Simulation summary

Compound & Case & Method & Remark & Result \\
\hline
monoclinic HfO$_{2}$($\bar{1}$11) hydroxylated to 2.3 bridged and 2.3 terminal OH groups/nm² & S atom (bonded to C, and to Hf of the surface) of intact adsorbed COS, at a coverage of 0.76/nm² & PBEsol ΔSCF on r2SCAN+rVV10 geometries & its lab check passed, but had no case like this; at best metastable, as a reacted form is lower & core-level S 2p3/2 binding energy (from the vacuum level of the adsorbate-free surface, calibrated to one measured line) 167.27 eV \\
Si(001)–SiO$_{2}$ interface & added S atom (bonded to 1 Si at 2.05 Å; 0.6 Å into the amorphous SiO2 from the interface) at a Si dangling bond (backed by three Si, a model of the Pb1 centre) with added S (charge -1; at the interface) in a stack & r2SCAN ΔSCF on HSE06 geometries & atoms' shifts narrowly missed their lab check; one small model of the interface & core-level S 2p3/2 binding energy (from the valence band maximum of Si, calibrated to one measured line) 159.11 eV \\
Si0.5Ge0.5(100), with OH on each dimer's Si and H on its Ge, on alternate sides of the row & S atom (in F4S, which has no bond to the surface; bonded to 4 F) of reacted SF6 (split into F4S (with no bond to the surface) and 2 × F (on Si)), coverage 0.82 per nm² & PBEsol ΔSCF on r2SCAN+rVV10 geometries & its lab check passed, but had no case like this; one random arrangement of the alloy; other products may be lower; less sure, as electrons probably drifted into a level that the hole pulls down; a charge-transfer final state, so the main line may lie higher & core-level S 2p3/2 binding energy (from the vacuum level of the adsorbate-free surface, calibrated to one measured line) 173.25 eV \\
α-quartz SiO$_{2}$(0001) with a geminal silanol density of 9.7 nm⁻² & S atom (bonded to O and Si of the surface) of reacted atomic S (turned into HOS (with OH from the slab, on Si)), at a coverage of 0.70/nm² & r2SCAN ΔSCF on r2SCAN+rVV10 geometries & its lab check passed, but had no case like this; other products may be lower & core-level S 2p3/2 binding energy (from the vacuum level of the adsorbate-free surface, calibrated to one measured line) 169.54 eV \\
pristine α-Al$_{2}$O$_{3}$(0001) & S atom (bonded to C, and to Al of the surface) of intact adsorbed COS, at a coverage of 0.73/nm² & r2SCAN ΔSCF on r2SCAN+rVV10 geometries & its lab check passed, but had no case like this & core-level S 2p3/2 binding energy (from the vacuum level of the adsorbate-free surface, calibrated to one measured line) 168.12 eV \\
hydroxylated (111) surface of bixbyite-type Y$_{2}$O$_{3}$ with a bridging OH coverage of 3.1 nm⁻² & S atom (in CH3O3S; bonded to 3 O and C) of the adsorbed product of the step OH* + MeSO3H → O3SMe* + H2O, at a coverage of 0.52/nm² & r2SCAN ΔSCF on r2SCAN+rVV10 geometries & its lab check passed, but had no case like this; the product may have lower forms & core-level S 2p3/2 binding energy (from the vacuum level of the adsorbate-free surface, calibrated to one measured line) 173.21 eV \\